DFT results

| Formula | Space group | Case | Theory | Result | experiment |
|---|---|---|---|---|---|
| Ruddlesden-Popper Ba2ZrO4 | I4/mmm | - | HSE | calculated least direct gap 4.79 eV; calculated band gap with spin-orbit coupling 4.60 eV | - |
| Ni3NbO6 | P-1 | - | r²SCAN+U | calculated least direct gap 0.81 eV | - |
| Ca2FeNbO6 | C2/c | - | HSE | calculated least direct gap 2.94 eV | - |
| ScInHfS5 | C2/c | - | r²SCAN+rVV10 | calculated least direct gap 1.26 eV | - |
| wurtzite aluminium antimonide | - | - | r²SCAN+rVV10 | calculated least direct gap 1.41 eV | AlSb (F-43m): smallest direct gap = 2.32 eV |
| Mg2NbN3 | P21/c, #14 | - | HSE | calculated least direct gap 2.22 eV | - |
| Ge2SiO6 | C2 | - | HSE | calculated least direct gap 6.18 eV; density 3.63 g/cm³; energy above competing phases 18 meV/atom | - |
| Mg3Al3N5 | R3m, #160 | - | HSE | calculated least direct gap 2.80 eV; density 3.10 g/cm³; energy above competing phases 118 meV/atom | Mg3Al3N5 (hexagonal): density = 3.05 g/cm³ |
| YIn3O6 | Ia-3, #206 | - | r²SCAN | calculated least direct gap 2.32 eV | - |
| Na2CoAlO4 | R-3m, #166 | - | HSE | calculated least direct gap 4.48 eV | - |
| Sc2O3 (scandium(III) oxide) | Immm, #71 | no spin | r²SCAN+U | calculated least direct gap 3.85 eV | Sc2O3 (Ia-3): band gap = 5.9 eV (single crystal) |
| Ba2SiTe4 | P21/m, #11 | - | HSE | calculated least direct gap 1.91 eV | - |
| Sr2CoO4 | P21/c | - | HSE | calculated least direct gap 3.03 eV | - |
| SrCuAsF7 | Pc, #7 | - | r²SCAN | calculated least direct gap 1.44 eV | - |
| spinel zinc orthosilicate | - | - | HSE | calculated least direct gap 4.58 eV | Zn2SiO4 (willemite, R-3): band gap = 5.4 eV |
| MgFeGeVO6 | P1 | - | r²SCAN+U | calculated least direct gap 1.10 eV | - |
| IrTeF7 | P2/c, #13 | - | r²SCAN+rVV10 | calculated least direct gap 1.55 eV | - |
| MnV4O5 | Cmc21, #36 | - | r²SCAN+U | calculated least direct gap 1.81 eV | - |
| KBa5Fe7O16 | I-4, #82 | - | r²SCAN+U | calculated least direct gap 3.18 eV | - |
| LaCo2AlO5 | P21, #4 | - | HSE | calculated least direct gap 3.52 eV; density 5.00 g/cm³ | - |
| ClF·HF | P21, #4 | - | HSE | calculated least direct gap 4.71 eV | - |
| α-bismuth iron oxide | - | - | r²SCAN+U | calculated least direct gap 2.70 eV | - |
| NiGaAlS4 | Imma, #74 | - | r²SCAN+rVV10 | calculated least direct gap 1.00 eV | - |
| Sc3Se5 | Cmcm, #63 | - | r²SCAN+rVV10 | calculated least direct gap 0.83 eV | - |
| MnTcO3 | C2/c, #15 | - | r²SCAN+U | calculated least direct gap 1.49 eV | - |
| Mo2O5 (dimolybdenum pentoxide) | P-1, #2 | - | HSE | calculated least direct gap 1.51 eV; density 4.02 g/cm³ | - |
| SnNbO3F | Pna21, #33 | - | HSE | calculated least direct gap 3.46 eV; density 5.27 g/cm³; energy above competing phases 20 meV/atom | - |
| Co2GeS4 | I-4, #82 | - | HSE | calculated least direct gap 2.02 eV | - |
| Sc2SbS5 | P-1, #2 | - | r²SCAN+rVV10 | calculated least direct gap 0.98 eV | - |
| fluorite-type lead difluoride | - | - | HSE | calculated least direct gap 5.86 eV; calculated band gap with spin-orbit coupling 5.34 eV | band gap = 5.0 eV (cubic), band gap = 5.0 eV (CaF2 type, approximate) |
| anti-Ruddlesden-Popper Ba4Sb2O | I4/mmm | - | HSE | calculated least direct gap 1.19 eV | - |
| Y2MoO5 | P4/m | - | HSE | calculated least direct gap 1.54 eV | - |